First-principles data

Calculations on orthorhombic Na2CuGaF7 (sodium copper gallium fluoride) (Imma) with r²SCAN yield a total magnetic moment per atom of 0.00 Bohr magnetons per atom.
Calculations on tetragonal As1 Li1 Te2 (I41/amd) with r2SCAN+rVV10 yield a total magnetic moment per atom of 0.00 Bohr magnetons per atom.
With r²SCAN, we obtain for orthorhombic K2PdPt2Se4 (potassium palladium platinum selenide) (Fmmm) a total magnetic moment per atom of 0.00 Bohr magnetons per atom.
Calculations on Tl3CrMoCl9 (R3m) with r²SCAN yield a total magnetic moment per atom of 0.00 Bohr magnetons per atom.
Calculations on orthorhombic Na2PtS2 (sodium platinum sulfide) (Cmc21) with HSE yield a total magnetic moment per atom of 0.00 Bohr magnetons per atom.
With optB86b-vdW, we obtain for monoclinic H1 I1 Pb1 S1 (C2/m) a total magnetic moment per atom of 0.00 Bohr magnetons per atom.
With r²SCAN, we obtain for tetragonal CsCoS2 (cesium cobalt sulfide) (I-42d) a total magnetic moment per atom of 0.00 Bohr magnetons per atom.
With r²SCAN, we obtain for tetragonal Mg-Ti-Cu compound MgTiCu2 (I4/mmm) a total magnetic moment per atom of 0.03 Bohr magnetons per atom.